According to HSE06, the Pd$_{\mathrm{Al}}$ defect in Al$_3$YN$_4$ (Cm) (chemically ordered alloy, 2a site, 4 N neighbors, mean bond length 1.95 Å, elemental reservoirs) (remark: a hybrid suits this metal reservoir poorly; not checked against measurements) has a defect formation energy ΔH$_D$,q (q = -2, E$_F$ = E$_V$) of 10.00 eV and a defect formation energy ΔH$_D$,q (q = -3, E$_F$ = E$_V$) of 13.26 eV.
At the r2SCAN with HSE06 band edges level, the Sn$_{\mathrm{Ge}}$ defect in hexagonal germanium dioxide (at the chemical-potential limit giving the lowest formation energy, Δμ(Sn) = -0.33 eV, Δμ(Ge) = 0 eV (elemental references)) (remark: not checked against measurements) shows a defect formation energy ΔH$_D$,q (q = +2, E$_F$ = E$_V$) of 0.41 eV.
According to r2SCAN with HSE06 band edges, Sc on Zr's site in HfZrO4 (P-1) (an ordered alloy, in the growth that favours it most, with chemical potentials relative to the elements of -8.01 eV for Sc and -9.04 eV for Zr) (remark: not checked against measurements) has a defect formation energy ΔH$_D$,q (q = +1, E$_F$ = E$_V$) of 0.87 eV, a defect formation energy ΔH$_D$,q (q = -1, E$_F$ = E$_V$) of 2.52 eV and a formation energy with the Fermi level at midgap of -0.17 eV.
At the r2SCAN with HSE06 band edges level, the Ta$_{\mathrm{La}}$ defect in rhombohedral perovskite lanthanum aluminate (at the chemical-potential limit giving the lowest formation energy, Δμ(Ta) = 0 eV, Δμ(La) = -3 eV (elemental references)) (remark: not checked against measurements) shows a defect formation energy ΔH$_D$,q (q = +2, E$_F$ = E$_V$) of -3.81 eV, a defect formation energy ΔH$_D$,q (q = +1, E$_F$ = E$_V$) of -0.36 eV, a defect formation energy ΔH$_D$,q (q = 0, E$_F$ = E$_V$) of 3.73 eV, a defect formation energy ΔH$_D$,q (q = -1, E$_F$ = E$_V$) of 8.82 eV and a formation energy with the Fermi level at midgap of 1.51 eV.
At the r2SCAN+rVV10 with HSE06 band edges level, the Nb$_{\mathrm{Bi}}$ defect in BiSbTe$_3$ (P2/m) (ordered alloy, under the most favorable growth conditions for the defect, Δμ_Nb = -1.31 eV and Δμ_Bi = -0.41 eV relative to the elemental phases) (remark: an unsure finite-size correction; not checked against measurements) shows a defect formation energy ΔH$_D$,q (q = +2, E$_F$ = E$_V$) of 0.55 eV, a defect formation energy ΔH$_D$,q (q = +1, E$_F$ = E$_V$) of 0.75 eV, a defect formation energy ΔH$_D$,q (q = 0, E$_F$ = E$_V$) of 1.08 eV, a defect formation energy ΔH$_D$,q (q = -1, E$_F$ = E$_V$) of 1.58 eV and a formation energy with the Fermi level at midgap of 1.05 eV.
According to r2SCAN with HSE06 band edges, the Co$_{\mathrm{Al}}$ defect in yttrium aluminum garnet (YAG) (Wyckoff 16a site with 6 O neighbours, mean distance 1.92 Å, under the most favourable growth conditions, Δμ_Co = -1.77 eV and Δμ_Al = -6.84 eV relative to the elemental phases) (remark: not checked against measurements) has a defect formation energy ΔH$_D$,q (q = +1, E$_F$ = E$_V$) of -1.34 eV, a defect formation energy ΔH$_D$,q (q = -1, E$_F$ = E$_V$) of 3.99 eV, a defect formation energy ΔH$_D$,q (q = -2, E$_F$ = E$_V$) of 10.13 eV and a formation energy with the Fermi level at midgap of 0.40 eV.
At the r2SCAN with HSE06 band edges level, the O$_{\mathrm{i}}$ defect in Al$_8$SbAs$_7$ (F$\bar{4}$3m) (ordered phase of the alloy, optimal growth conditions for incorporation, O chemical potential -5.15 eV relative to its elemental reference) (remark: a lower state may be missing; not checked against measurements) shows a defect formation energy ΔH$_D$,q (q = +2, E$_F$ = E$_V$) of 3.20 eV, a defect formation energy ΔH$_D$,q (q = +1, E$_F$ = E$_V$) of 3.16 eV, a defect formation energy ΔH$_D$,q (q = 0, E$_F$ = E$_V$) of 3.61 eV, a defect formation energy ΔH$_D$,q (q = -1, E$_F$ = E$_V$) of 3.84 eV, a defect formation energy ΔH$_D$,q (q = -2, E$_F$ = E$_V$) of 4.46 eV and a formation energy with the Fermi level at midgap of 2.81 eV.
At the r2SCAN with HSE06 band edges level, the Zn$_{\mathrm{Ga}}$ defect in luzonite AlGa$_3$As$_4$ (P$\bar{4}$3m) (ordered alloy, under the most favorable growth conditions for the defect, Δμ_Zn = -0.22 eV and Δμ_Ga = -0.68 eV relative to the elemental phases) (remark: not checked against measurements) shows a defect formation energy ΔH$_D$,q (q = -1, E$_F$ = E$_V$) of 0.68 eV and a formation energy with the Fermi level at midgap of -0.16 eV.
According to r2SCAN+rVV10 with HSE06 band edges, the Sc$_{\mathrm{Cd}}$ defect in wurtzite cadmium sulfide (P6$_3$mc) (at the chemical-potential limit giving the lowest formation energy, Δμ(Sc) = -3.26 eV, Δμ(Cd) = 0 eV (elemental references)) (remark: not checked against measurements) has a defect formation energy ΔH$_D$,q (q = +1, E$_F$ = E$_V$) of -0.97 eV and a formation energy with the Fermi level at midgap of 0.15 eV.
According to r2SCAN with HSE06 band edges, the Pb$_{\mathrm{Ba}}$ defect in rhombohedral barium titanate (R3m) (at the chemical-potential limit giving the lowest formation energy, Δμ(Pb) = 0 eV, Δμ(Ba) = -4.3 eV (elemental references)) (remark: not checked against measurements) has a defect formation energy ΔH$_D$,q (q = +2, E$_F$ = E$_V$) of -1.09 eV, a defect formation energy ΔH$_D$,q (q = 0, E$_F$ = E$_V$) of 0.10 eV and a formation energy with the Fermi level at midgap of 0.10 eV.
According to r2SCAN with HSE06 band edges, the La$_{\mathrm{Zr}}$ defect in baddeleyite (zirconia) (at the chemical-potential limit giving the lowest formation energy, Δμ(La) = -8 eV, Δμ(Zr) = -9.04 eV (elemental references)) (remark: not checked against measurements) has a defect formation energy ΔH$_D$,q (q = +1, E$_F$ = E$_V$) of 1.86 eV.
According to HSE06, the Gd$_{\mathrm{Si}}$ defect in zircon-type hafnium silicate (μ$_i$ = μ$_i$(pure element) for every species) (remark: the guest's 4f shell is frozen; not checked against measurements) has a defect formation energy ΔH$_D$,q (q = -1, E$_F$ = E$_V$) of 7.25 eV.
According to r2SCAN+rVV10 with HSE06 band edges, the I$_{\mathrm{Te}}$ defect in Bi$_3$SbTe$_6$ (R$\bar{3}$m) (ordered alloy, Wyckoff position 3a, neighbors: 6 Bi, mean distance 3.26 Å, optimal growth conditions for incorporation on this site, element-referenced chemical potentials I: -1.06 eV, Te: -0.22 eV) (remark: not checked against measurements) has a defect formation energy ΔH$_D$,q (q = +1, E$_F$ = E$_V$) of 0.40 eV and a formation energy with the Fermi level at midgap of 0.75 eV.
At the HSE06 level, the Ir$_{\mathrm{Al}}$ defect in Al$_4$Sb$_3$As (P$\bar{4}$3m) (chemically ordered alloy, elemental reservoirs (Δμ$_i$ = 0 for all species)) (remark: a hybrid suits this metal reservoir poorly; not checked against measurements) shows a defect formation energy ΔH$_D$,q (q = -1, E$_F$ = E$_V$) of 3.15 eV.
According to r2SCAN+rVV10 with HSE06 band edges, vanadium (V, which isn't a vacancy) on Ge's site in Ge4Se3S (P-1) (an ordered alloy, on the 2i site with 1 S + 2 Se neighbours at a mean 2.53 Å, in the growth that favours it most, with chemical potentials relative to the elements of -2.26 eV for V and 0 eV for Ge) (remark: not converged with the cell's size; not checked against measurements) has a defect formation energy ΔH$_D$,q (q = +1, E$_F$ = E$_V$) of 1.34 eV.
At the r2SCAN with HSE06 band edges level, the Ta$_{\mathrm{Si}}$ defect in silicon carbodiimide nitride (Si$_2$CN$_4$) (Aea2) (at chemical potentials of -3.38 eV (Ta) and -2.98 eV (Si) with respect to the elemental reference phases) (remark: the host itself is unstable; the chemical potentials are unsure; not checked against measurements) shows a defect formation energy ΔH$_D$,q (q = +1, E$_F$ = E$_V$) of -0.53 eV, a defect formation energy ΔH$_D$,q (q = 0, E$_F$ = E$_V$) of 2.74 eV, a defect formation energy ΔH$_D$,q (q = -1, E$_F$ = E$_V$) of 6.94 eV, a defect formation energy ΔH$_D$,q (q = -2, E$_F$ = E$_V$) of 11.64 eV and a formation energy with the Fermi level at midgap of 2.36 eV.